{"formula": "bixbyite In2O3", "case": "Sc substituting for In, C2-symmetric In site, charge +2, no free-carrier scattering, 1e20 defects/cm³", "xc": "PBEsol (partly with r2SCAN force constants) + T-matrix and Boltzmann transport", "remark": "the same calculation in r2SCAN missed its lab check on dopants that give free carriers; the defect's scattering is probably a little low", "lattice thermal conductivity at 300 K (with only the defect's force-constant change) [W/(m K)]": 11.3}
{"formula": "zinc-blende GaAs", "sg": "F-43m, No. 216", "case": "Pt substituting for Ga, charge +1, no free-carrier scattering", "xc": "PBEsol (partly with r2SCAN force constants) + T-matrix and Boltzmann transport", "remark": "the same calculation in r2SCAN missed its lab check on dopants that give free carriers; the defect's scattering is probably a little low; rough, as its electronic state depends on the k-points; the force constants are rough; sensitive to a small gap between the defect's levels", "lattice thermal conductivity at 300 K (1e17 defects/cm³) [W/(m K)]": 35.7, "lattice thermal conductivity at 300 K (1e18 defects/cm³) [W/(m K)]": 33.8, "lattice thermal conductivity at 300 K (1e19 defects/cm³) [W/(m K)]": 26.0, "lattice thermal conductivity at 300 K (1e20 defects/cm³) [W/(m K)]": 13.0, "lattice thermal conductivity at 300 K (1e21 defects/cm³) [W/(m K)]": 4.16}
{"formula": "β-Si3N4", "sg": "P63/m, No. 176", "case": "S substituting for N, 2c (on the threefold axis) N site, charge -1, no free-carrier scattering, averaged over directions", "xc": "HSE06 (partly with r2SCAN force constants) + T-matrix and Boltzmann transport", "remark": "the same calculation in r2SCAN missed its lab check on dopants that give free carriers; the defect's scattering is probably a little low; this method makes the pure crystal's conductivity far too high", "lattice thermal conductivity at 300 K (1e17 defects/cm³) [W/(m K)]": 204, "lattice thermal conductivity at 300 K (1e18 defects/cm³) [W/(m K)]": 201, "lattice thermal conductivity at 300 K (1e19 defects/cm³) [W/(m K)]": 175, "lattice thermal conductivity at 300 K (1e20 defects/cm³) [W/(m K)]": 102, "lattice thermal conductivity at 300 K (1e21 defects/cm³) [W/(m K)]": 42.1}
{"formula": "diamond-cubic Ge", "case": "substitutional Ir impurity, charge -1, no free-carrier scattering, 1e20 defects/cm³", "xc": "HSE06 (partly with r2SCAN force constants) + T-matrix and Boltzmann transport", "remark": "the same calculation in r2SCAN missed its lab check on dopants that give free carriers; rough, as its electronic state depends on the k-points; rough, as an atom is too loosely held to be harmonic; the force constants are rough", "lattice thermal conductivity at 300 K (free paths limited by boundaries to 20 nm) [W/(m K)]": 6.32, "lattice thermal conductivity at 300 K (free paths limited by boundaries to 100 nm) [W/(m K)]": 11.0, "lattice thermal conductivity at 300 K (free paths limited by boundaries to 1000 nm) [W/(m K)]": 14.6}
{"formula": "wurtzite AlN", "sg": "P63mc, No. 186", "case": "Ag substituting for Al, charge +1, 3 unpaired electrons, no free-carrier scattering, averaged over directions", "xc": "HSE06 (partly with r2SCAN force constants) + T-matrix and Boltzmann transport", "remark": "the same calculation in r2SCAN missed its lab check on dopants that give free carriers; the defect's scattering is probably a little low; leaves out scattering by the defect's spin or reorientation; from a small supercell, whose images affect the defect strongly", "lattice thermal conductivity at 300 K (1e17 defects/cm³) [W/(m K)]": 337, "lattice thermal conductivity at 300 K (1e18 defects/cm³) [W/(m K)]": 320, "lattice thermal conductivity at 300 K (1e19 defects/cm³) [W/(m K)]": 255, "lattice thermal conductivity at 300 K (1e20 defects/cm³) [W/(m K)]": 119, "lattice thermal conductivity at 300 K (1e21 defects/cm³) [W/(m K)]": 34.1}
{"formula": "ZnInGaO4", "sg": "R3m, No. 160", "case": "Sr substituting for Zn, ordered model, neutral, averaged over directions", "xc": "r2SCAN + T-matrix and Boltzmann transport", "remark": "this method missed its lab check; the real, disordered material conducts heat much less well", "lattice thermal conductivity at 300 K (1e17 defects/cm³) [W/(m K)]": 24.0, "lattice thermal conductivity at 300 K (1e18 defects/cm³) [W/(m K)]": 23.7, "lattice thermal conductivity at 300 K (1e19 defects/cm³) [W/(m K)]": 21.7, "lattice thermal conductivity at 300 K (1e20 defects/cm³) [W/(m K)]": 15.6, "lattice thermal conductivity at 300 K (1e21 defects/cm³) [W/(m K)]": 7.88}
{"formula": "3C-SiC", "case": "Au substituting for C, charge +1, no free-carrier scattering", "xc": "HSE06 (partly with r2SCAN force constants) + T-matrix and Boltzmann transport", "remark": "the same calculation in r2SCAN missed its lab check on dopants that give free carriers; the defect's scattering is probably a little low; rough, as it's largely extrapolated to long waves; rough, as its electronic state depends on the k-points; the force constants are rough", "lattice thermal conductivity at 300 K (1e21 defects/cm³) [W/(m K)]": 35.5}